Computed values

PdAu14Ga (space group Amm2) was studied in r2SCAN meta-GGA, where its mean atoms-in-molecules (AIM) charge on Pd equals -0.01 e, its mean atoms-in-molecules (AIM) charge on Au equals -0.05 e and its mean atoms-in-molecules (AIM) charge on Ga equals 0.72 e.
AlIr2NiZn2Zr3 (space group Amm2) was studied in r2SCAN meta-GGA, where its average interband ε₂ between 800 and 2500 nm equals 41.
Within r2SCAN meta-GGA, intermetallic V9Cu (space group Cmmm) is found to have a mean atoms-in-molecules (AIM) charge on V of 0.07 e and a mean atoms-in-molecules (AIM) charge on Cu of -0.60 e.
Within r2SCAN meta-GGA, cobalt bismuth antimonide (CoBiSb) (space group Pmn2_1) is found to have a stiffness matrix element C44 of 91.4 GPa, a stiffness matrix element C55 of 44.1 GPa and a stiffness matrix element C66 of 72.9 GPa.
Within r2SCAN meta-GGA, silver rhodium fluoride (Ag7RhF12) (space group R-3) is found to have a mean atoms-in-molecules (AIM) charge on Ag of 0.89 e, a mean atoms-in-molecules (AIM) charge on Rh of 1.77 e and a mean atoms-in-molecules (AIM) charge on F of -0.67 e.
Within r2SCAN meta-GGA, rhodium indium nitride (Rh6In2N) (space group Fm-3m) is found to have a reflectance at 450 nm of 44 %, a reflectance at 550 nm of 58 %, a reflectance at 633 nm of 62 % and a reflectance at 650 nm of 62 %.
Within r2SCAN+rVV10 shifted to the HSE06 gap, C16H16N2O4Se (space group C2/c) is found to have a long-wavelength index of refraction of 1.85, an optical permittivity ε_opt of 3.40, a real part of the complex refractive index at 589 nm of 1.93, a long-wavelength Δn of 0.555, a double refraction for 589 nm light of 0.703 and an Abbe's number of 10.
Zr2CoNi (space group P-1) was studied in r2SCAN meta-GGA, where its bulk modulus B_0 equals 147 GPa.
Within r2SCAN meta-GGA, P2PtS3Y6 (space group C2/m) is found to have a real part of the dielectric function at 633 nm of -0.01 and an absorptive part ε_2 of the complex permittivity for 633 nm light of 5.2.
lithium calcium molybdenum fluoride (Li2CaMoF8) (space group I-4) was studied in r2SCAN+U, where its ΔE_f equals -3.3 eV atom⁻¹.
intermetallic Sc3Pt2Ga4 (space group C2/m) was studied in r2SCAN meta-GGA, where its number of 3d electrons per scandium atom in filled states equals 1.8, its band center ε_3d − E_F of occupied Sc states equals -2.28 eV, its number of 5d electrons per platinum atom in filled states equals 8.9, its band center ε_5d − E_F of occupied Pt states equals -3.84 eV, its number of 4s electrons per gallium atom in filled states equals 1.1 and its band center ε_4s − E_F of occupied Ga states equals -6.97 eV.
C12H17ClN3O6 (space group Fdd2) was studied in r2SCAN+rVV10, where its mean atoms-in-molecules (AIM) charge on C equals 0.22 e, its mean atoms-in-molecules (AIM) charge on H equals 0.10 e, its mean atoms-in-molecules (AIM) charge on O equals -0.87 e, its mean atoms-in-molecules (AIM) charge on N equals -0.76 e and its mean atoms-in-molecules (AIM) charge on Cl equals 3.26 e.
Within r2SCAN+rVV10, MnC6O2N6H8 (space group C2/m) is found to have an electron density-of-states effective mass of 13 mₑ, a conduction band effective density of states N_c at 300 K of 1.2e+21 cm^-3, a spacing of the two lowest conduction bands in the spin channel of the CBM of 0.20 eV, a hole DOS mass m_dh of 28 mₑ, a VB effective density of states at 300 K of 3.6e+21 cm^-3 and an energy separation to the next valence band of the same spin of 0.08 eV.
Within r2SCAN+rVV10, intermetallic Ca2Sn2Bi (space group P4/mbm) is found to have a number of 5s electrons per tin atom in filled states of 1.6, a band center ε_5s − E_F of occupied Sn states of -7.26 eV, a number of 5p electrons per tin atom in filled states of 3.4, a band center ε_5p − E_F of occupied Sn states of -2.19 eV, a number of 6s electrons per bismuth atom in filled states of 1.9 and a band center ε_6s − E_F of occupied Bi states of -10.91 eV.
Ti5Ge2Sb2 (space group Cmce) was studied in r2SCAN meta-GGA, where its free-carrier plasma energy without interband screening equals 1.86 eV, its minimum principal-axis bare plasma energy ħω_p,min equals 1.59 eV, its ħω of the lowest plasmon equals 18.49 eV, its α_s (opaque sample) equals 49 %, its fraction of daylight transmitted by a 10-nm-thick film equals 31 % and its width of the photon-energy range with hyperbolic dispersion equals 0.00 eV.
intermetallic Mo4Cr (space group I4/m) was studied in r2SCAN + SOC, where its magnetic anisotropy constant K equals -0.31 MJ/m³ and its magnetocrystalline anisotropy energy equals -0.15 meV per magnetic atom.
intermetallic Mg3Pd3Al (space group R-3m) was studied in r2SCAN meta-GGA, where its number of 4d electrons per palladium atom in filled states equals 9.6, its band center ε_4d − E_F of occupied Pd states equals -3.68 eV, its number of 3p electrons per aluminum atom in filled states equals 2.7 and its band center ε_3p − E_F of occupied Al states equals -3.16 eV.
Within r2SCAN+rVV10, cesium aluminum telluride (CsAlTe3) (space group P2_1/c) is found to have a mean atoms-in-molecules (AIM) charge on Cs of 0.80 e, a mean atoms-in-molecules (AIM) charge on Al of 2.00 e and a mean atoms-in-molecules (AIM) charge on Te of -0.93 e.
intermetallic La3Cu4Au2 (space group C2/m) was studied in r2SCAN meta-GGA, where its smallest copper–copper separation d_min equals 2.42 Å, its nearest-neighbour Cu–Au distance equals 2.61 Å and its nearest-neighbour La–Cu distance equals 3.12 Å.
CuZnP2O7 (space group P21/c) was studied in r2SCAN meta-GGA, where its electron density-of-states effective mass equals 10 mₑ, its conduction band effective density of states N_c at 300 K equals 8.3e+20 cm^-3, its spacing of the two lowest conduction bands in the spin channel of the CBM equals 0.05 eV, its m_h equals 14 mₑ, its hole DOS mass m_dh equals 11 mₑ and its VB effective density of states at 300 K equals 8.7e+20 cm^-3.
Within r2SCAN meta-GGA, intermetallic MgAl7 (space group Fm-3m) is found to have an unscreened plasma frequency of 9.85 eV, a Fermi-surface rms average of v_F of 13.8 ×10⁵ m/s and a λ × ρ_0 of 7.31 ×10⁻¹⁶ Ω m².
C2H7K2NO13V2 (space group P-1) was studied in r2SCAN+U+rVV10, where its ΔE_f equals -1.2 eV atom⁻¹.
Within r2SCAN meta-GGA, scandium iridium chloride (ScIrCl6) (space group C2) is found to have a r2SCAN-calculated gap in the absence of spin-orbit effects of 2.41 eV.
intermetallic TbNiAl (space group P-62m) was studied in r2SCAN meta-GGA, where its ε_2^inter(0.5 eV) equals 64, its ε_2^inter(0.75 eV) equals 54, its ε_2^inter(1 eV) equals 39, its ε_2^inter(1.25 eV) equals 25, its ε_2^inter(1.5 eV) equals 16 and its ε_2^inter(2 eV) equals 20.
Within r2SCAN meta-GGA, BaPdSi2 (space group Pmmn) is found to have a free-carrier plasma energy without interband screening of 3.99 eV, a minimum principal-axis bare plasma energy ħω_p,min of 0.99 eV, a ħω of the lowest plasmon of 12.30 eV, an α_s (opaque sample) of 53 %, a fraction of daylight transmitted by a 10-nm-thick film of 36 % and a width of the photon-energy range with hyperbolic dispersion of 0.80 eV.
Within r2SCAN meta-GGA, manganese palladium rhodium sulfide (MnPdRh2S8) (space group P2/m) is found to have a mean atoms-in-molecules (AIM) charge on Mn of 1.23 e, a mean atoms-in-molecules (AIM) charge on Pd of 0.39 e, a mean atoms-in-molecules (AIM) charge on Rh of 0.52 e and a mean atoms-in-molecules (AIM) charge on S of -0.33 e.
Within r2SCAN meta-GGA, intermetallic Nb3MoGa (space group Imma) is found to have a density of states at the Fermi energy of 0.57 per eV per atom.
Within r2SCAN+U, CaNi4O8 (space group R-3m) is found to have a number of 3d electrons per nickel atom in filled states of 8.0, a mean energy of the filled nickel 3d states measured from the valence band edge of -4.02 eV, a number of 2p electrons per oxygen atom in filled states of 4.9 and a mean energy of the filled oxygen 2p states measured from the valence band edge of -3.72 eV.
Within r2SCAN meta-GGA, Ti5InSb2 (space group I4/mcm) is found to have a size of the Sb NMR quadrupolar coupling C_Q of 171 MHz and a highest ν_NQR(Sb) of 48.7 MHz.
calcium copper germanide (Ca2CuGe3) (space group Fmmm) was studied in r2SCAN meta-GGA, where its unscreened plasma frequency equals 2.00 eV, its Fermi-surface rms average of v_F equals 4.83 ×10⁵ m/s, its λ × ρ_0 equals 62.2 ×10⁻¹⁶ Ω m², its min. plasma freq. equals 1.56 eV, its ω_p,max equals 2.21 eV and its ρ × λ (best axis) equals 50.6 ×10⁻¹⁶ Ω m².
Within r2SCAN+rVV10, BrF2Ir (space group C2/m) is found to have an EFG V_zz (Br) of -54.4 ×10²¹ V/m², a bromine electric field gradient (EFG) asymmetry parameter of 0.33, a size of the Br NMR quadrupolar coupling C_Q of 406 MHz, a highest ν_NQR(Br) of 207 MHz, an EFG V_zz (F) of -15.2 ×10²¹ V/m² and a fluorine electric field gradient (EFG) asymmetry parameter of 0.72.
LaPd2Sb2 (space group P4/nmm) was studied in r2SCAN meta-GGA, where its worst-axis resistivity scaling figure of merit ρ_0 × λ equals 36.9 ×10⁻¹⁶ Ω m².